Simulation summary

Crystal & Symmetry & System & Functional & Remark & Formation energy [eV/atom] \\
\hline
In2HfN2 & R-3m & - & RPA@r2SCAN & - & -0.63 \\
LiCa$_2$SbO & P4/mmm & - & DFT (PBEsol) & - & -1.77 \\
Hg$_3$PtSn$_8$ & Pm-3m & - & HSE06 hybrid DFT & - & 0.04 \\
Cd$_3$HgZn$_2$Te$_6$ & P3m1 & - & r2SCAN meta-GGA & - & -0.48 \\
PtCoSi & F-43m & - & r2SCAN meta-GGA & - & -0.50 \\
WCu$_4$ & I4/mmm & - & MACE-MPA-0 (machine-learned potential) & - & 0.15 \\
Cd$_5$SSe$_3$Te & Imm2 & - & AM05 & doubtful: it includes the strain energy of another functional's geometry & -0.52 \\
SrPbCl$_4$ & R-3m & superlattice period 2 + 2 & DFT-LDA & - & -2.19 \\